aqueous complexation reaction [Sc(H2O)7]³⁺ + NO3⁻ = [Sc(NO3)(H2O)5]²⁺ + 2 H2O, ligand, in any protonation state: nitrate | DLPNO-CCSD(T)/CBS//B3LYP-D4 plus ωB97M-V/SMD solvation with no outer waters (remark: the same calculation in ωB97M-V/SMD missed its lab check; the method's mean absolute error on like measurements is 9.5 log units) | log₁₀ K_bind (25 °C) 8.7
non-crystalline MgSiO3, reaction Mg-O + HF → Mg-F + H-O of one molecule with one Mg-O bond, at one 2.02 Å bond picked for a low product, with the attacked Mg bonded to 5 O, and the leaving O to 1 Si and 2 Mg at angles of 91° and 137° to the bond | r2SCAN+rVV10 (remark: barely checked against measurements; a learned potential made the glass; other bonds change too; probably about 0.2 eV too low, to judge by coupled cluster on molecules; the search is unsure in glasses with a metal; a higher saddle may lie on the way; counted from a lower form of the glass) | ΔE‡ (relative to the separated gas molecule and glass) -0.14 eV
aqueous Si-Cl bond breaking on post-halogen-etch Si (SiH(SiH3)2-Cl cluster) with HF as the attacking species, 3 further explicit waters, etchant at 1 mol/L, associative path | LC-ωPBE-D3(BJ)/SMD//B3LYP-D4 (remark: this method missed its lab check; the change with temperature is unreliable) | log10 of the reaction rate per bond in 1/s from the Eyring equation at 80 °C with 1 M etchant 6.4
rutile TiO2 with 2 Al for Ti and 1 O vacancy in 8 formula units, lowest arrangement found, (100) film at +1% biaxial strain, space group P1 | PBEsol (remark: not checked against measurements) | strain energy E_strain relative to the zero-stress cell 5.3 meV per formula unit | mean in-plane stress (positive for tension) 2.8 GPa
gaseous SiH2=NH, name: silanimine | ωB97X-D3(BJ) | Si-H bond length (min.) 1.474 Å | longest Si–H bond distance 1.486 Å | Si–N distance 1.587 Å | length of the N–H bond 1.011 Å
SnO2 (tetragonal, P42/mnm) with 3.12% Mo occupancy of the Sn site (8.6×10²⁰ cm⁻³), periodic array of neutral dopants, at the undoped r2SCAN lattice, no spin-orbit coupling | LAK on r2SCAN geometries (remark: not checked against measurements) | theoretical mean energy of the second-lowest majority-spin impurity band in the gap (above the valence band edge) 2.14 eV | theoretical bottom of the second-lowest majority-spin impurity band in the gap (above the valence band edge) 2.13 eV | theoretical top of the second-lowest majority-spin impurity band in the gap (above the valence band edge) 2.15 eV | filling of the second-lowest majority-spin impurity band in the gap 98 % | share on Mo of the second-lowest majority-spin impurity band in the gap 71 % | weight of the second-lowest majority-spin in-gap impurity band on the atoms neighboring Mo 19 %
reaction Ta((CH3)3CN)(N(CH3)2)3(g) + 2 SiH4(g) → TaSi2(s) + CH3C(CH2)CH3(g) + 2 CH3NCH2(g) + 2 HCN(g) + 15/2 H2(g) | RPBE//rev-vdW-DF2 (remark: this method missed its lab check, putting depositions too far uphill) | electronic reaction energy ΔE_r 5.44 eV | ΔG_rxn (200 °C, each gas at 1 bar) -1.86 eV | ΔG_rxn (300 °C, each gas at 1 bar) -3.13 eV | ΔG_rxn (400 °C, each gas at 1 bar) -4.41 eV
the reaction MoOBr4* → MoOBr3* + Br* on Si-terminated tetragonal MoSi2(112) | optB88-vdW//rev-vdW-DF2 (remark: the same calculation in rev-vdW-DF2 missed its lab check; the surface itself rearranges; further bonds break past the saddle) | reaction barrier measured from the adsorbed reactant 0.21 eV
polar Pca2₁ phase of HfO2 with 3.12 cat.% Ca and compensating vacancies on 1.56% of O sites, clamped to the polar phase's (001) plane at -2% biaxial strain, in its own lowest orientation, one quasi-random Hf31CaO63 cell | r²SCAN (remark: not checked against measurements) | total energy difference with respect to the Pca2_1 ferroelectric film -24.2 meV per formula unit
rutile SnO2 in P42/mnm, Ti on Sn's site, neutral, averaged over directions | r2SCAN + T-matrix and Boltzmann transport (remark: this method missed its lab check) | lattice contribution to the thermal conductivity at 300 K with 1 × 10¹⁷ defects per cm³ 47.1 W/m·K | lattice thermal conductivity (LTC) with 1 × 10^18 defects/cm^3 at T = 300 K 47.1 W/m·K | lattice thermal conductivity (LTC) with 1 × 10^19 defects/cm^3 at T = 300 K 46.6 W/m·K | phonon thermal conductivity at 300 K and a defect density of 1 × 10²⁰ cm⁻³ 42.4 W/m·K | lattice part of the thermal conductivity at 300 K with 1 × 10²¹ defects per cm³ 26.8 W/m·K
CH3NCH2 adsorbed on Co(0001) | detailed balance with unit sticking on rev-vdW-DF2 (remark: this method missed its lab check on binding energies) | log10(k_des/s⁻¹) at 200 °C 2.2 | log10(k_des/s⁻¹) at 300 °C 4.9 | log10(k_des/s⁻¹) at 400 °C 6.8
amorphous Al2O3 with 7.2 OH per nm², reaction O-H* + AlMe2(OiPr) → O-AlMe(OiPr)* + CH4 (AlMe2(OiPr) = isopropoxodimethylaluminium) at a full inhibitor layer of acetic acid (bound by AcOH + OH* → C2H3O2* + H2O; 5.4 per nm²), less one molecule per cell,, 1.11 nm² cell | r2SCAN+rVV10 (remark: one patch of a glass that a learned potential made; the reference layer relaxed to a lower form; the slab has a lower form) | q_Bader of the reacting H atom at the transition state 0.49 e | q_Bader of the reacting Al atom at the transition state 2.48 e | q_Bader of the reacting C atom at the transition state -0.74 e
first transition state in the aqueous oxidation of the In-As bond of In(OH)2(H2O)-AsH2 (a cluster model of InAs) by H2O2 with H3O⁺, 3 further explicit waters, etchant at 1 mol/L, its parts already together, multistep oxidation; at this point: As-O forms, O-O breaks and 2 H transfers | ωB97M-V/SMD//B3LYP-D4 (remark: probably too high, as this functional overestimates saddles with a long O-O bond) | Wiberg bond index of the In–As bond to the leaving group 0.89 | IAO atomic charge at the In centre 1.36 e | partial charge on the leaving arsenic from intrinsic atomic orbital analysis 0.12 e
reaction ZrF(OH)(g) → ZrF(g) + OH(g) | r2SCAN-D4//ωB97X-D3(BJ) (remark: not checked against measurements; a ground state's spin is unsure) | ΔE_diss(0 K) 5.56 eV
dissociative (e,2e) reaction of gas-phase MgS leading to S⁺ and atomic Mg | CCSD(T)//ωB97X-D3(BJ) (remark: not checked against measurements) | thermodynamic threshold energy at 0 K 12.34 eV
amorphous SiO2 with 4.1 OH/nm², reaction O-H* + GaCl3 → O-GaCl2* + HCl, 1.45 nm² cell, gas at 10 Pa | transition-state theory on rev-vdW-DF2//r2SCAN+rVV10 (remark: not checked against measurements; one patch of a glass that a learned potential made; the reference surface relaxed to a lower form; the slab has a lower form) | Arrhenius activation energy for product desorption into the gas phase at 250 °C 0.27 eV | decadic logarithm of the rate constant for release of the gaseous product from the surface in s⁻¹ at 250 °C 13.0